Relaxed structures from a DFT study of Ge on Zn's site in MgZn7Se8 (F-43m)

They can include metastable forms and reference structures, such as a clean host or a free molecule. Learned potentials proposed many of the starting structures, and made any amorphous part.

A periodic cell (GeMg4Se32Zn27, charge +2), relaxed in r2SCAN with forces of up to 0.14 eV/Å left:
64
Lattice="0 11.4043 0 -11.4043 0 0 0 0 11.4043" pbc="T T T"
Zn -2.836 2.829 0.01
Zn -8.574 8.564 0.006
Zn -5.697 11.398 0
Se -4.281 1.44 1.435
Se -7.164 4.24 1.432
Se -1.439 4.284 1.433
Se -9.964 7.122 1.435
Se -4.234 7.171 1.434
Se -7.122 9.963 1.432
Se -1.453 9.951 1.445
Se -9.946 1.459 1.456
Zn -2.832 0.009 2.825
Zn -5.778 2.812 2.809
Zn -0.014 2.833 2.833
Zn -8.591 5.625 2.809
Zn -2.813 5.778 2.811
Zn -11.395 8.573 2.825
Zn -5.627 8.591 2.812
Zn -8.571 11.391 2.83
Se -7.168 1.442 4.234
Se -9.961 4.235 4.234
Se -1.436 7.173 4.23
Se -4.232 9.968 4.23
Se -1.44 1.441 4.275
Se -4.312 4.322 4.308
Se -7.08 7.094 4.309
Se -9.962 9.965 4.273
Zn -8.596 2.806 5.631
Zn -2.815 8.59 5.625
Mg -5.697 0.004 5.694
Mg -11.402 5.706 5.693
Ge -5.71 5.694 5.701
Zn -0.007 11.396 5.688
Zn -2.81 2.812 5.775
Zn -8.593 8.594 5.773
Se -9.971 1.429 7.119
Se -7.095 4.31 7.094
Se -4.315 7.09 7.077
Se -1.438 9.965 7.116
Se -4.237 1.444 7.164
Se -1.436 4.242 7.16
Se -9.961 7.166 7.163
Se -7.16 9.966 7.157
Zn -5.633 2.806 8.597
Zn 0 2.827 8.567
Zn -2.811 5.626 8.591
Zn -8.6 5.77 8.596
Zn -5.778 8.593 8.591
Zn -0.013 8.567 8.566
Zn -8.573 11.398 8.566
Zn -2.838 11.388 8.565
Se -1.463 1.454 9.942
Se -9.95 9.942 9.944
Se -7.127 1.429 9.963
Se -4.237 4.236 9.96
Se -9.974 4.276 9.965
Se -1.439 7.126 9.957
Se -7.167 7.165 9.957
Se -4.28 9.966 9.959
Mg -11.4 0.005 11.397
Zn -8.571 2.831 11.394
Mg -5.698 5.706 11.399
Zn -0.006 5.709 11.401
Zn -2.834 8.572 11.388

A periodic cell (GeMg4Se32Zn27), relaxed in r2SCAN:
64
Lattice="0 11.4043 0 -11.4043 0 0 0 0 11.4043" pbc="T T T"
Zn -2.835 2.842 0
Zn -2.859 8.548 0.025
Se -4.255 1.401 1.402
Se -9.937 1.47 1.437
Se -7.157 4.249 1.45
Se -1.391 4.278 1.391
Se -10.007 7.152 1.399
Se -7.128 10.016 1.389
Se -4.253 7.155 1.479
Se -1.456 9.951 1.454
Zn -8.563 0.002 2.833
Zn -5.716 2.789 2.793
Zn -0.001 2.842 2.834
Zn -8.621 5.689 2.788
Zn -2.825 5.675 2.824
Zn -5.735 8.58 2.824
Zn -0.025 8.549 2.857
Zn -2.86 11.379 2.858
Se -7.329 7.257 4.146
Se -7.163 1.448 4.232
Se -4.15 4.086 4.151
Se -9.958 4.242 4.231
Se -1.404 1.401 4.254
Se -1.479 7.154 4.251
Se -4.254 9.924 4.251
Se -10.006 10.006 4.254
Ge -5.599 5.81 5.598
Zn -11.384 0.024 5.692
Mg -5.696 0.003 5.696
Zn -2.792 2.788 5.717
Zn -8.55 2.855 5.677
Mg -11.401 5.709 5.695
Zn -8.62 8.615 5.714
Zn -2.825 8.58 5.731
Se -9.959 1.445 7.117
Se -7.135 4.269 7.136
Se -1.391 10.015 7.127
Se -4.233 1.448 7.163
Se -1.449 4.249 7.156
Se -9.957 7.173 7.163
Se -7.156 9.953 7.155
Se -4.147 7.255 7.322
Zn -8.543 0.015 8.542
Zn -11.388 2.861 8.544
Zn -2.834 0.002 8.562
Zn -5.678 2.854 8.551
Zn -8.551 5.727 8.551
Zn -2.79 5.687 8.619
Zn -5.714 8.612 8.617
Zn 0 8.571 8.562
Se -1.438 1.469 9.936
Se -9.936 9.968 9.935
Se -7.118 1.445 9.959
Se -4.232 4.242 9.957
Se -9.961 4.288 9.96
Se -7.163 7.173 9.957
Se -1.402 7.151 10.004
Se -4.255 10.005 10.004
Mg -11.401 0.005 11.4
Zn -5.693 0.024 11.382
Zn -8.544 2.862 11.388
Zn -11.384 5.713 11.382
Mg -5.696 5.709 11.401
Zn -8.563 8.572 11.402

A periodic cell (GeMg4Se32Zn27, charge +1, atomic moments summing to 0.7 μB), relaxed in r2SCAN:
64
Lattice="0 11.4043 0 -11.4043 0 0 0 0 11.4043" pbc="T T T"
Zn -2.842 8.562 0
Se -4.266 1.422 1.417
Se -9.945 1.46 1.45
Se -7.158 4.245 1.436
Se -1.419 4.275 1.414
Se -9.98 7.14 1.415
Se -4.241 7.165 1.445
Se -7.128 9.985 1.414
Se -1.452 9.953 1.45
Zn -5.741 2.81 2.802
Zn -0.002 2.842 2.838
Zn -8.598 5.66 2.799
Zn -2.818 5.734 2.81
Zn -5.672 8.587 2.814
Zn -0.006 8.559 2.841
Zn -8.563 11.402 2.835
Zn -2.846 11.399 2.843
Se -7.161 1.446 4.233
Se -9.955 4.241 4.236
Se -4.217 4.204 4.215
Se -7.201 7.184 4.212
Se -1.454 7.163 4.238
Se -4.24 9.95 4.24
Se -1.419 1.422 4.262
Se -9.984 9.986 4.261
Zn -11.4 0.004 5.693
Mg -5.698 0.002 5.693
Zn -8.59 2.808 5.656
Zn -2.805 2.806 5.736
Mg -11.402 5.705 5.692
Ge -5.687 5.716 5.685
Zn -8.598 8.599 5.732
Zn -2.813 8.589 5.674
Se -9.976 1.425 7.13
Se -1.414 9.989 7.127
Se -4.241 1.45 7.156
Se -7.168 4.233 7.162
Se -1.445 4.248 7.153
Se -9.954 7.164 7.155
Se -4.213 7.188 7.199
Se -7.156 9.957 7.153
Zn -2.844 0.001 8.556
Zn -5.658 2.815 8.588
Zn -0.001 2.847 8.553
Zn -8.591 5.741 8.582
Zn -2.801 5.667 8.597
Zn -11.401 8.56 8.557
Zn -5.736 8.599 8.596
Zn -8.555 11.401 8.554
Se -1.455 1.459 9.94
Se -7.161 7.163 9.949
Se -9.943 9.948 9.94
Se -7.129 1.426 9.973
Se -4.236 4.243 9.952
Se -9.979 4.274 9.973
Se -1.413 7.138 9.982
Se -4.266 9.989 9.981
Mg -11.4 0.003 11.395
Zn -5.697 0.004 11.401
Zn -8.56 2.844 11.397
Zn -2.843 2.842 11.402
Zn -11.399 5.706 11.402
Mg -5.697 5.706 11.396
Zn -8.558 8.559 11.399

A periodic cell (GeMg4Se32Zn27, charge +2), relaxed in r2SCAN with forces of up to 0.15 eV/Å left:
64
Lattice="0 11.4043 0 -11.4043 0 0 0 0 11.4043" pbc="T T T"
Se -4.295 1.424 1.423
Se -9.974 7.154 1.419
Se -1.459 9.937 1.446
Se -7.142 9.995 1.426
Se -9.98 1.51 1.499
Se -7.15 4.249 1.453
Se -1.379 4.244 1.458
Se -4.224 7.15 1.463
Zn -5.704 2.856 2.846
Zn -8.517 5.748 2.772
Zn -5.708 8.544 2.841
Zn -0.018 8.554 2.847
Zn -2.895 11.358 2.773
Ge -0.015 2.85 2.854
Zn -2.892 5.739 2.929
Zn -8.518 11.356 2.928
Se -7.154 1.468 4.235
Se -1.392 1.458 4.242
Se -9.979 4.204 4.192
Se -1.462 7.178 4.247
Se -4.234 9.949 4.232
Se -4.295 4.279 4.279
Se -7.144 7.117 4.27
Se -9.98 9.959 4.278
Mg -5.692 0.001 5.699
Zn -2.893 2.928 5.747
Zn -5.713 5.72 5.718
Mg -0.041 5.734 5.723
Zn -8.534 8.549 5.725
Zn -2.873 8.55 5.719
Zn -11.333 11.359 5.747
Zn -8.519 2.774 5.75
Se -9.981 1.425 7.148
Se -7.141 4.276 7.109
Se -4.282 7.128 7.132
Se -9.94 7.157 7.149
Se -1.426 9.986 7.119
Se -4.234 1.47 7.155
Se -1.459 4.255 7.168
Se -7.15 9.953 7.154
Zn -8.535 5.725 8.542
Zn -5.707 2.862 8.558
Zn -0.018 2.856 8.555
Zn -2.865 5.713 8.559
Zn -11.392 8.55 8.556
Zn -5.708 8.557 8.55
Zn -8.536 11.382 8.557
Zn -2.872 11.387 8.553
Se -1.462 1.454 9.928
Se -7.154 7.166 9.941
Se -9.94 9.956 9.95
Se -7.144 1.433 9.987
Se -4.226 4.239 9.956
Se -9.973 4.284 9.952
Se -1.419 7.117 9.989
Se -4.283 9.976 9.977
Zn -2.893 2.773 11.365
Zn -8.517 2.93 11.358
Zn -11.324 5.744 11.363
Mg -5.69 5.714 11.393
Zn -2.866 8.548 11.391
Zn -8.536 8.562 11.382
Zn -5.716 11.389 11.387
Mg -0.041 11.382 11.372

A periodic cell (GeMg4Se32Zn27), relaxed in r2SCAN:
64
Lattice="0 11.4043 0 -11.4043 0 0 0 0 11.4043" pbc="T T T"
Zn -8.569 8.537 -0.001
Se -1.665 4.449 1.253
Se -9.821 1.318 1.376
Se -4.289 1.431 1.416
Se -9.993 7.116 1.424
Se -4.291 7.215 1.435
Se -7.124 9.964 1.405
Se -7.166 4.248 1.453
Se -1.459 9.95 1.452
Ge -11.383 2.952 2.749
Zn -5.713 2.852 2.849
Zn -0.009 8.55 2.849
Zn -5.713 8.584 2.843
Zn -2.87 11.394 2.837
Zn -8.526 5.73 2.858
Zn -2.942 5.775 2.85
Zn -8.504 11.345 2.88
Se -7.155 1.452 4.249
Se -1.47 7.157 4.236
Se -4.246 9.949 4.24
Se -1.473 1.379 4.324
Se -4.29 4.285 4.272
Se -7.11 7.158 4.272
Se -9.979 9.966 4.28
Se -9.821 4.325 4.383
Zn -2.87 2.865 5.713
Zn -5.711 5.71 5.702
Mg -0.008 5.734 5.727
Zn -8.55 8.547 5.711
Zn -2.854 8.558 5.696
Zn -11.394 11.39 5.717
Mg -5.69 11.403 5.703
Zn -8.504 2.822 5.761
Se -9.979 1.422 7.141
Se -7.124 4.298 7.142
Se -4.282 7.143 7.117
Se -1.433 9.985 7.121
Se -4.247 1.461 7.158
Se -1.46 4.25 7.157
Se -9.942 7.171 7.17
Se -7.157 9.952 7.154
Zn -2.854 0.006 8.549
Zn -5.713 2.858 8.521
Zn -2.86 5.716 8.539
Zn -11.4 8.576 8.53
Zn -0.01 2.853 8.558
Zn -8.569 5.702 8.57
Zn -5.711 8.553 8.553
Zn -8.55 11.395 8.559
Se -7.109 1.429 9.948
Se -1.471 1.466 9.95
Se -4.293 4.268 9.89
Se -7.167 7.161 9.946
Se -1.439 7.177 9.929
Se -9.942 9.936 9.935
Se -9.993 4.277 9.991
Se -4.282 9.989 9.964
Zn -2.942 2.855 11.33
Zn -5.71 0 11.396
Zn -8.525 2.843 11.375
Mg -5.707 5.706 11.401
Zn -0.043 5.745 11.361
Zn -2.859 8.567 11.391
Mg -0.009 11.38 11.371

A periodic cell (GeMg4Se32Zn27, charge +1, atomic moments summing to 0.7 μB), relaxed in r2SCAN:
64
Lattice="0 11.4043 0 -11.4043 0 0 0 0 11.4043" pbc="T T T"
Se -9.886 1.412 1.425
Se -4.285 1.43 1.424
Se -7.149 4.252 1.45
Se -1.508 4.35 1.351
Se -9.977 7.14 1.42
Se -4.252 7.174 1.447
Se -7.124 9.975 1.418
Se -1.451 9.945 1.452
Ge -0.013 2.863 2.839
Zn -8.519 5.74 2.812
Zn -5.703 8.555 2.846
Zn -2.891 11.363 2.812
Zn -5.708 2.852 2.85
Zn -2.901 5.75 2.882
Zn -0.006 8.551 2.85
Zn -8.512 11.355 2.895
Se -7.153 1.456 4.245
Se -1.458 7.165 4.243
Se -4.247 9.939 4.248
Se -1.476 1.37 4.332
Se -9.886 4.277 4.291
Se -4.284 4.278 4.272
Se -7.124 7.135 4.276
Se -9.977 9.964 4.278
Zn -2.89 2.889 5.743
Zn -5.704 5.708 5.707
Mg -0.019 5.734 5.726
Zn -2.857 8.548 5.706
Zn -8.544 8.551 5.716
Zn -11.366 11.36 5.746
Mg -5.697 11.402 5.704
Zn -8.512 2.807 5.752
Se -9.977 1.424 7.142
Se -7.124 4.284 7.131
Se -4.277 7.131 7.126
Se -1.432 9.972 7.134
Se -4.248 1.454 7.167
Se -1.452 4.25 7.161
Se -9.939 7.164 7.162
Se -7.152 9.949 7.158
Zn -2.856 5.707 8.549
Zn -5.703 2.856 8.551
Zn -0.006 2.852 8.555
Zn -8.548 5.712 8.553
Zn -11.396 8.554 8.552
Zn -5.705 8.552 8.553
Zn -8.545 11.39 8.556
Zn -2.857 11.4 8.557
Se -1.458 1.459 9.941
Se -4.253 4.255 9.932
Se -7.161 7.164 9.943
Se -9.939 9.944 9.943
Se -7.124 1.426 9.97
Se -9.977 4.282 9.966
Se -1.431 7.142 9.965
Se -4.277 9.98 9.974
Zn -2.902 2.819 11.355
Zn -8.519 2.89 11.365
Zn -11.376 5.744 11.362
Mg -5.699 5.714 11.393
Zn -8.548 8.554 11.394
Zn -2.856 8.558 11.399
Zn -5.704 11.399 11.398
Mg -0.018 11.38 11.372

A periodic cell (GeMg8Se64Zn55, charge +2), relaxed in r2SCAN:
128
Lattice="-11.4043 0 11.4043 0 11.4043 11.4043 -11.4043 11.4043 0" pbc="T T T"
Zn -2.827 2.829 0.025
Mg -5.7 5.699 0.033
Zn -8.575 8.576 0.024
Mg -11.403 11.401 0.001
Zn -2.829 0.025 2.83
Zn -0.023 2.829 2.829
Zn -11.38 8.576 2.831
Zn -8.575 11.383 2.83
Zn -5.701 2.858 2.858
Zn -8.549 5.707 2.857
Zn -2.857 5.703 2.858
Zn -5.705 8.55 2.857
Se -4.277 4.276 4.278
Se -7.128 7.128 4.278
Se -9.977 9.977 4.282
Se -12.831 12.831 4.282
Zn -14.201 8.609 5.623
Zn -8.607 14.201 5.623
Mg -5.701 0.03 5.702
Zn -8.548 2.859 5.704
Zn -2.857 2.858 5.702
Mg -11.373 5.7 5.704
Zn -5.702 5.705 5.703
Mg -0.03 5.699 5.702
Zn -2.856 8.55 5.705
Zn -8.549 8.551 5.701
Zn -11.404 11.407 5.692
Mg -5.701 11.372 5.704
Se -7.127 4.277 7.129
Se -4.276 7.128 7.129
Se -12.839 9.972 7.135
Se -9.972 12.838 7.135
Se -9.939 7.163 7.164
Se -7.163 9.939 7.165
Se -15.646 12.87 7.163
Se -12.87 15.646 7.164
Zn -5.704 2.859 8.548
Zn -8.548 5.704 8.549
Zn -2.856 5.706 8.549
Zn -11.389 8.553 8.547
Zn -5.701 8.55 8.55
Zn -8.548 11.394 8.549
Zn -8.575 0.025 8.575
Zn -11.381 2.829 8.577
Zn -14.199 5.624 8.612
Zn -17.189 8.611 8.613
Zn -0.023 8.576 8.575
Zn -14.259 11.424 8.551
Zn -2.829 11.382 8.576
Zn -5.622 14.204 8.609
Zn -11.419 14.263 8.552
Zn -8.607 17.19 8.608
Se -7.162 7.162 9.941
Se -9.946 9.949 9.947
Se -15.645 15.645 9.94
Se -9.976 4.281 9.978
Se -12.836 7.137 9.974
Se -15.675 9.973 9.973
Se -4.281 9.977 9.978
Se -18.528 12.831 9.978
Se -7.133 12.839 9.973
Se -12.86 12.862 9.951
Se -9.971 15.678 9.972
Se -12.831 18.527 9.978
Zn -8.576 2.83 11.382
Zn -11.405 5.692 11.405
Mg -5.702 5.701 11.375
Zn -14.263 8.553 11.422
Zn -8.547 8.553 11.389
Zn -2.83 8.576 11.381
Zn -17.118 11.408 11.406
Mg -11.405 11.402 11.406
Zn -5.691 11.407 11.405
Zn -14.258 14.264 11.392
Zn -8.552 14.264 11.419
Zn -11.405 17.119 11.406
Se -12.831 4.28 12.833
Se -9.973 7.137 12.837
Se -18.528 9.977 12.833
Se -7.134 9.972 12.839
Se -15.675 12.839 12.839
Se -4.281 12.831 12.833
Se -18.571 15.644 12.834
Se -12.841 15.679 12.842
Se -9.977 18.527 12.832
Se -15.646 18.57 12.833
Se -15.646 7.163 12.871
Se -12.863 9.949 12.864
Se -21.352 12.859 12.861
Se -9.95 12.863 12.86
Se -7.164 15.645 12.871
Se -12.862 21.35 12.863
Zn -8.612 5.624 14.198
Zn -5.622 8.61 14.202
Zn -17.191 14.201 14.202
Zn -14.203 17.193 14.204
Zn -11.422 8.553 14.263
Zn -14.262 11.395 14.262
Zn -8.551 11.425 14.26
Zn -11.392 14.264 14.258
Se -12.869 7.162 15.648
Se -15.645 9.938 15.646
Se -18.569 12.831 15.647
Se -7.162 12.869 15.648
Se -21.378 15.642 15.643
Se -9.939 15.645 15.646
Se -12.831 18.569 15.648
Se -15.643 21.379 15.644
Se -9.972 9.974 15.675
Se -12.839 12.84 15.677
Se -15.715 15.705 15.716
Se -18.51 18.501 15.707
Zn -11.406 11.408 17.119
Ge -17.103 17.117 17.104
Zn -8.611 8.612 17.188
Zn -14.201 14.203 17.191
Se -12.831 9.977 18.529
Se -9.976 12.831 18.529
Se -18.494 15.712 18.496
Se -15.707 18.501 18.512
Se -15.644 12.832 18.572
Se -12.832 15.644 18.573
Se -21.38 18.568 18.568
Se -18.568 21.379 18.569
Se -12.859 12.858 21.355
Se -15.641 15.642 21.382
Se -18.567 18.567 21.383
Se -21.351 21.351 21.352

A periodic cell (GeMg8Se64Zn55), relaxed in r2SCAN:
128
Lattice="-11.4043 0 11.4043 0 11.4043 11.4043 -11.4043 11.4043 0" pbc="T T T"
Zn -2.851 2.852 0.003
Mg -5.702 5.7 0.003
Zn -8.559 8.559 0.013
Zn -2.852 0.006 2.85
Zn -0.007 2.851 2.847
Zn -5.705 2.852 2.856
Zn -8.554 5.703 2.855
Zn -2.855 5.704 2.855
Zn -11.408 8.553 2.857
Zn -5.703 8.551 2.854
Zn -8.555 11.402 2.854
Se -4.28 4.275 4.28
Se -7.129 7.123 4.28
Se -9.976 9.973 4.278
Se -12.833 12.832 4.277
Zn -8.554 2.851 5.705
Zn -2.856 2.853 5.704
Zn -5.706 5.702 5.705
Mg -0.002 5.699 5.703
Zn -8.555 8.55 5.705
Zn -14.221 8.595 5.696
Zn -2.854 8.551 5.702
Mg -17.11 11.401 5.706
Zn -11.402 11.407 5.694
Mg -5.701 11.399 5.702
Zn -8.592 14.219 5.689
Se -7.131 4.273 7.131
Se -4.28 7.123 7.129
Se -12.812 9.994 7.134
Se -9.998 12.808 7.13
Se -9.946 7.154 7.162
Se -7.16 9.94 7.16
Se -15.652 12.862 7.162
Se -12.867 15.646 7.161
Zn -8.548 11.406 8.548
Zn -8.566 0.012 8.565
Zn -11.411 2.851 8.559
Zn -5.706 2.851 8.554
Zn -14.231 5.712 8.579
Zn -8.555 5.702 8.555
Zn -2.855 5.703 8.553
Zn -5.706 8.55 8.554
Zn -17.121 8.603 8.6
Zn -11.396 8.558 8.55
Zn -0.015 8.56 8.559
Zn -14.251 11.415 8.55
Zn -2.855 11.405 8.554
Zn -5.692 14.22 8.59
Zn -11.405 14.259 8.55
Zn -8.594 17.124 8.592
Se -7.161 7.154 9.947
Se -9.941 9.944 9.943
Se -12.857 12.859 9.944
Se -15.65 15.643 9.944
Se -9.982 4.271 9.98
Se -12.813 7.137 9.994
Se -15.667 9.996 9.997
Se -4.278 9.974 9.975
Se -18.538 12.831 9.985
Se -7.13 12.808 9.998
Se -9.997 15.677 9.996
Se -12.837 18.531 9.979
Zn -8.562 2.85 11.408
Zn -11.405 5.702 11.406
Zn -14.255 8.553 11.411
Zn -8.55 8.557 11.396
Zn -2.858 8.555 11.405
Zn -17.108 11.402 11.404
Mg -11.401 11.4 11.402
Zn -5.694 11.407 11.402
Zn -14.249 14.256 11.393
Zn -8.55 14.26 11.404
Mg -17.109 17.099 11.406
Zn -11.401 17.114 11.4
Mg -11.41 22.802 11.41
Se -12.835 4.276 12.834
Se -9.991 7.136 12.815
Se -18.532 9.975 12.838
Se -7.133 9.992 12.814
Se -15.666 12.802 12.803
Se -4.277 12.833 12.832
Se -12.805 15.67 12.805
Se -9.98 18.53 12.838
Se -15.649 7.158 12.867
Se -12.859 9.942 12.86
Se -21.355 12.856 12.87
Se -9.942 12.859 12.858
Se -18.57 15.642 12.867
Se -7.161 15.647 12.867
Se -15.65 18.564 12.86
Se -12.868 21.344 12.868
Zn -8.58 5.708 14.23
Zn -5.697 8.592 14.223
Zn -17.103 14.213 14.21
Zn -11.394 14.256 14.248
Zn -14.209 17.113 14.207
Zn -11.412 8.552 14.256
Zn -14.253 11.396 14.252
Zn -8.55 11.415 14.251
Se -15.538 15.549 15.53
Se -12.866 7.157 15.65
Se -15.647 9.94 15.648
Se -18.561 12.861 15.647
Se -21.352 15.647 15.644
Se -18.629 18.644 15.597
Se -15.645 21.359 15.645
Se -9.995 9.994 15.667
Se -12.803 12.802 15.666
Se -7.162 12.862 15.652
Se -9.944 15.643 15.65
Se -12.861 18.563 15.651
Zn -8.598 8.599 17.12
Zn -11.404 11.401 17.107
Zn -14.215 14.218 17.097
Ge -17.098 17.071 17.109
Mg -11.406 17.099 17.109
Se -12.839 9.976 18.532
Se -9.986 12.832 18.537
Se -15.647 12.865 18.559
Se -12.871 15.644 18.568
Se -21.361 18.57 18.57
Se -15.589 18.659 18.637
Se -18.579 21.361 18.578
Se -18.671 15.556 18.667
Se -15.646 15.65 21.349
Se -12.87 12.856 21.355
Se -18.57 18.568 21.36
Se -21.357 21.344 21.356

A periodic cell (GeMg8Se64Zn55, charge +1, atomic moments summing to 0.7 μB), relaxed in r2SCAN:
128
Lattice="-11.4043 0 11.4043 0 11.4043 11.4043 -11.4043 11.4043 0" pbc="T T T"
Zn -2.84 2.839 0.012
Mg -5.7 5.7 0.017
Zn -8.565 8.563 0.012
Zn -2.845 0.007 2.845
Zn -0.014 2.838 2.839
Zn -11.399 8.56 2.846
Zn -8.566 11.393 2.84
Zn -5.702 2.856 2.855
Zn -8.55 5.705 2.854
Zn -2.855 5.704 2.855
Zn -5.703 8.551 2.854
Se -4.276 4.276 4.277
Se -7.127 7.127 4.277
Se -9.978 9.973 4.278
Se -12.834 12.829 4.278
Mg -5.702 0.015 5.703
Zn -8.55 2.856 5.703
Zn -2.855 2.856 5.702
Mg -11.387 5.699 5.704
Zn -5.703 5.703 5.702
Mg -0.016 5.7 5.701
Zn -14.215 8.594 5.668
Zn -8.55 8.551 5.702
Zn -2.855 8.551 5.702
Zn -11.404 11.404 5.693
Mg -5.701 11.386 5.702
Zn -8.597 14.212 5.661
Se -7.128 4.275 7.129
Se -4.276 7.127 7.128
Se -12.826 9.982 7.135
Se -9.983 12.824 7.133
Se -9.943 7.161 7.161
Se -7.161 9.942 7.162
Se -15.648 12.865 7.161
Se -12.867 15.647 7.162
Zn -5.703 2.856 8.55
Zn -8.55 5.704 8.55
Zn -2.855 5.705 8.55
Zn -8.564 0.011 8.564
Zn -11.395 2.841 8.565
Zn -14.212 5.665 8.598
Zn -17.148 8.602 8.602
Zn -11.393 8.554 8.55
Zn -5.702 8.551 8.55
Zn -0.013 8.564 8.564
Zn -14.257 11.419 8.552
Zn -8.55 11.397 8.55
Zn -2.841 11.394 8.565
Zn -5.664 14.215 8.594
Zn -11.414 14.26 8.551
Zn -8.598 17.148 8.598
Se -7.16 7.16 9.944
Se -9.944 9.947 9.945
Se -12.86 12.862 9.947
Se -15.647 15.646 9.942
Se -9.976 4.276 9.976
Se -12.823 7.134 9.986
Se -15.674 9.985 9.985
Se -4.277 9.974 9.978
Se -18.531 12.831 9.976
Se -7.131 12.825 9.984
Se -9.983 15.675 9.983
Se -12.834 18.53 9.978
Zn -8.566 2.839 11.393
Zn -11.404 5.691 11.405
Mg -5.703 5.699 11.388
Zn -14.258 8.554 11.416
Zn -8.55 8.554 11.393
Zn -2.845 8.56 11.398
Zn -17.117 11.405 11.405
Mg -11.403 11.403 11.404
Zn -5.692 11.405 11.405
Zn -14.256 14.259 11.394
Zn -8.551 14.26 11.414
Zn -11.405 17.116 11.405
Mg -11.406 22.802 11.406
Se -12.833 4.276 12.833
Se -9.983 7.134 12.824
Se -18.532 9.974 12.833
Se -7.133 9.982 12.827
Se -15.675 12.823 12.823
Se -4.277 12.83 12.835
Se -12.825 15.675 12.825
Se -9.978 18.53 12.834
Se -15.647 7.162 12.866
Se -12.862 9.947 12.863
Se -21.353 12.858 12.861
Se -9.946 12.863 12.861
Se -18.568 15.644 12.85
Se -7.161 15.647 12.867
Se -15.651 18.561 12.853
Se -12.866 21.346 12.866
Zn -8.598 5.662 14.211
Zn -5.667 8.593 14.216
Zn -17.147 14.21 14.21
Zn -14.213 17.143 14.213
Zn -11.416 8.553 14.258
Zn -14.257 11.397 14.257
Zn -8.551 11.419 14.257
Zn -11.394 14.26 14.256
Se -12.865 7.161 15.648
Se -15.646 9.942 15.646
Se -18.565 12.848 15.647
Se -7.16 12.865 15.649
Se -21.363 15.644 15.645
Se -15.623 15.62 15.621
Se -9.942 15.646 15.647
Se -18.587 18.582 15.633
Se -9.984 9.985 15.674
Se -12.823 12.824 15.675
Se -12.853 18.561 15.652
Se -15.649 21.357 15.65
Zn -8.601 8.6 17.147
Zn -11.405 11.405 17.117
Zn -14.212 14.212 17.145
Ge -17.103 17.103 17.106
Se -12.833 9.975 18.532
Se -9.976 12.831 18.532
Se -15.647 12.85 18.565
Se -18.59 15.629 18.587
Se -12.852 15.645 18.567
Se -21.364 18.564 18.565
Se -15.631 18.587 18.59
Se -18.567 21.361 18.567
Se -12.86 12.858 21.353
Se -15.645 15.645 21.363
Se -18.565 18.564 21.365
Se -21.35 21.348 21.35

A periodic cell (GeMg4Se32Zn27), relaxed in r2SCAN:
64
Lattice="0 11.4043 0 -11.4043 0 0 0 0 11.4043" pbc="T T T"
Mg -11.388 0.017 0.01
Zn -8.535 2.87 0.012
Zn -2.831 8.575 0.008
Se -4.239 1.387 1.384
Se -1.404 4.286 1.431
Se -10.018 7.165 1.384
Se -7.121 10.002 1.431
Se -9.928 1.479 1.469
Se -7.142 4.264 1.472
Se -4.233 7.171 1.454
Se -1.443 9.963 1.467
Zn -5.632 2.787 2.799
Zn -2.815 5.745 2.838
Zn -8.619 5.772 2.8
Zn -5.66 8.59 2.838
Zn -8.545 0.018 2.868
Zn -11.391 2.861 2.869
Zn -0.015 8.567 2.874
Zn -2.839 11.39 2.875
Se -4.161 4.216 4.242
Se -7.189 7.244 4.241
Se -1.406 1.427 4.282
Se -7.146 1.473 4.261
Se -9.933 4.258 4.261
Se -1.464 7.188 4.263
Se -4.218 9.941 4.263
Se -9.978 10 4.281
Ge -6.582 4.822 4.808
Mg -0.012 5.713 5.704
Mg -5.692 11.394 5.705
Zn -0.028 11.377 5.712
Zn -8.605 2.8 5.783
Zn -2.79 2.82 5.767
Zn -2.91 8.496 5.801
Zn -8.585 8.614 5.764
Se -4.358 7.049 7.052
Se -1.434 9.972 7.139
Se -10.015 1.391 7.162
Se -4.223 1.443 7.171
Se -7.151 4.254 7.226
Se -1.451 4.268 7.191
Se -9.963 7.182 7.17
Se -7.137 9.954 7.189
Zn -2.908 5.796 8.501
Zn -5.61 8.499 8.501
Zn -5.64 2.825 8.593
Zn -0.004 2.874 8.575
Zn -8.58 5.767 8.592
Zn -0.014 8.573 8.578
Zn -8.531 11.399 8.574
Zn -2.832 11.392 8.579
Se -4.212 4.262 9.945
Se -7.143 7.194 9.945
Se -7.117 1.437 9.99
Se -1.447 1.468 9.955
Se -9.967 4.289 9.99
Se -1.438 7.143 9.974
Se -9.938 9.959 9.954
Se -4.262 9.968 9.974
Zn -2.83 2.873 11.402
Mg -5.694 5.711 11.387
Zn -0.028 5.711 11.376
Zn -8.533 8.575 11.401
Zn -5.695 11.377 11.377
